Computed values

Compound  Symmetry  Method  Result
Pd3CuBe2  #123  r2SCAN  principal component of the electric field gradient at the copper site 0.42 ×10²¹ V/m²; EFG asymmetry parameter η at the Cu site 0.00; magnitude of C_Q(Cu) 2.25 MHz; max. NQR freq. (Cu) 1.12 MHz; principal component of the electric field gradient at the beryllium site -0.02 ×10²¹ V/m²
LaPdPt  #74  r2SCAN  principal component of the electric field gradient at the lanthanum site 0.70 ×10²¹ V/m²; EFG asymmetry parameter η at the La site 0.95; magnitude of C_Q(La) 3.51 MHz; max. NQR freq. (La) 0.678 MHz; principal component of the electric field gradient at the palladium site -11.6 ×10²¹ V/m²; EFG asymmetry parameter η at the Pd site 0.18
Ac3RhSe2  #71  HSE06  theoretical energy gap 0.0 eV
ε1-tricopper germanide  #59  r2SCAN  modulus of elasticity in shear 52.1 GPa; Young's modulus of elasticity 140 GPa; Poisson coefficient 0.34; mass per unit volume 8.84 g cm⁻³; B 144 GPa; Ranganathan–Ostoja-Starzewski anisotropy index 0.03
LaNiAl  #14  r2SCAN  real part of the dielectric constant at a wavelength of 633 nm 3.9; imaginary permittivity ε″ at 633 nm 20
Mn2Am2O7  #227  r2SCAN+U  interband contribution to ε_2 at 0.5 eV 15; interband contribution to ε_2 at 0.75 eV 17; interband contribution to ε_2 at 1 eV 9.2; interband contribution to ε_2 at 1.25 eV 6.8; interband contribution to ε_2 at 1.5 eV 3.5; interband contribution to ε_2 at 2 eV 1.6
C8H10O4  #2  r2SCAN+rVV10  formation energy -0.4 eV atom⁻¹
BaCu3Zn2  Cmcm  r2SCAN  distance between the nearest copper and zinc atoms 2.52 angstrom; shortest Cu–Cu bond length 2.55 angstrom; distance between the nearest barium and copper atoms 3.22 angstrom